First-principles data

Calculations on tetragonal magnesium tin nitride [P-4m2] with r²SCAN+rVV10 yield a shear modulus of 66 GPa and a Young's modulus of 171 GPa.
With r2SCAN, we obtain for the (001) surface of monoclinic Hf6C2N5 [C2/m] a surface energy of 0.38 J/m2.
With r2SCAN, we obtain for cubic Ir3Cu3Ga8 [Pm-3m] a volume of 15.0 Å³/atom.
Calculations on Rb2TiO3 [Cmcm] with r2SCAN yield a computed least direct gap of 4.06 eV.
With RPBE, we obtain for the (0001) surface of Ni2Pt7 [P-31m] a surface energy of 0.97 J/m2.
With r2SCAN, we obtain for the (21-31) surface of Ge3Te2O12 [P-6] (remark: may be polar) a surface energy of 0.79 J/m2.
With r2SCAN, we obtain for SiO2 [I4/mmm] (face: (0 0 1)) a surface energy of the lowest termination of (001) of 0.79 J/m².
Calculations on the (001) surface of orthorhombic Mg9MnO10 [Cmmm] with r2SCAN yield a surface energy of 1.03 J/m2.